bare ruthenium(0001), reaction RuO4 → RuO3* + O* at a full inhibitor layer of 1,2,4-triazole (bound by triazole → C2H3N3*; 3.8 per nm²), 1.57 nm² periodic slab model; optB88-vdW//r2SCAN+rVV10 (remark: not checked against measurements); energy of the adsorbed products relative to the separated reactants -1.97 eV
Mo(110) at a terrace loading of 3.6 Cl/nm², etch step *MoOCl + *Cl → MoOCl2(g) (the Mo is an adatom, and takes Cl from the terrace), in-plane supercell area: 1.12 nm2; RPBE//r2SCAN+rVV10 (remark: not checked against measurements; the open-shell product is less sure); reaction energy to the separated products 3.50 eV; product desorption energy, starting from its lowest-energy adsorption mode found 3.17 eV